r2SCAN meta-GGA run on V5As (space group Cmmm) finished: Curie temperature (Tc) = 72 K